formula	symmetry	system	functional	result
intermetallic GdGaAl	P-6m2	compare: mixture	GGA-PBEsol	PBEsol equilibrium volume 20.25 Å³/atom; PBEsol formation energy -0.602 eV atom⁻¹; maximum local magnetic moment (PBEsol) 7.02 μB
F$_2$O$_3$Ti$_2$	Cmmm	compare: mixture	GGA-PBEsol	PBEsol equilibrium volume 12.66 Å³/atom; PBEsol formation energy -3.217 eV atom⁻¹